We ran HSE06 on a thin film exposing the (101) face of TiHg (about 14 Å thick, with Cd for the outermost Hg) and found that its total magnetic moment per atom is 0.68 μ_B/atom.
We ran SevenNet-0 (machine-learned potential) on the (100) face of tetragonal La2Cr2CSi2 (I4/mmm) (4.0 Å film) and found that its surface energy γ is 1.05 J/m2.
We ran PBEsol on the point defect Ga_As (q = 0) in orthorhombic Ga3AlP2As2 (Cmm2) (32-atom cell, from the pure elements) and found that its formation enthalpy is 2.44 eV.
We ran r²SCAN on monoclinic Ir6Cu6Al11Ga (Cm) (far pair) and found that its DOS within ~0.4 eV of E_F is 0.090 states/eV per atom.
We ran r2SCAN+rVV10 on a neutral Fe-on-Cr antisite in CrFeNi6 (P4/mmm) (32-atom cell) and found that its DOS within ~0.4 eV of E_F is 0.758 states/eV per atom, its spin polarisation of the electronic states near the Fermi level is 1.80 %, its total spin magnetic moment of the cell is 39.76 Bohr magnetons and its largest atomic spin magnetic moment is 3.229 Bohr magnetons.
When the (110) face of cubic Ba2GaSn6 (Fm-3m) (7.2 Å film) is calculated with optB88-vdW, the work function is 3.48 eV.
We ran HISS on the (11-20) surface of Al5As2Sb3 (R3m) (4.2 Å film) and found that its theoretical lowest direct band-gap energy E_dir is 2.603 eV.
When Mg2GeSi2O8 (C2/m) is calculated with MACE-MPA-0 (machine-learned potential), the ΔH_f is -2.60 eV per atom.
We ran HSE06 on the (100) face of tetragonal KNaCdSnS4 (I-4) (13.9 Å film) and found that its average nearest-neighbor distance ⟨d_NN⟩ is 2.556 angstrom, its film thickness t from the outermost nuclear positions is 13.07 angstrom and its shortest interatomic distance d_min is 2.311 angstrom.
We ran HSE06 on the (10-10) face of trigonal Ca2MgS3 (P-3m1) (10.1 Å film) and found that its average nearest-neighbor distance ⟨d_NN⟩ is 2.592 angstrom, its film thickness t from the outermost nuclear positions is 9.732 angstrom and its shortest interatomic distance d_min is 2.393 angstrom.
We ran AK13 on rhombohedral SnS2 (R-3m) and found that its theoretical maximum bandgap in the neighbourhood of the Fermi energy is 2.242 eV and its theoretical gap between the highest occupied and lowest unoccupied levels is 2.242 eV. In experiments on SnS2 (P-3m1), the band gap is 2.17 eV.
When the (001) face of tetragonal K2UO4 (I4/mmm) (13.2 Å film) is calculated with r²SCAN, the electron affinity is 1.93 eV.
When the point defect Cu_Fe in trigonal FeCo2 (P-3m1) (1 in 12) is calculated with HSE06 (remark: doubtful: the run may have ended in a false, metastable or unconverged electronic or spin state), the DOS within ~0.4 eV of E_F is 0.306 states/eV per atom, the spin polarisation of the electronic states near the Fermi level is -27.85 % and the total spin magnetic moment of the cell is 82.48 Bohr magnetons.
We ran mTASK on the (101) face of tetragonal Ca4AuZn (P4/mmm) (10.5 Å film) and found that its work function is 2.36 eV.
We ran PBEsol on the point defect Pt_Pd in cubic Ti6PdIn (Pm-3) (1 in 4) and found that its substitution energy E_sub is -1.20 eV.
We ran PBEsol on the point defect V_N (q = 0) (next to 2 Hf and 4 Ti) in monoclinic HfTi4MoN6 (C2/m) (36-atom cell) and found that its DOS within ~0.4 eV of E_F is 0.411 states/eV per atom.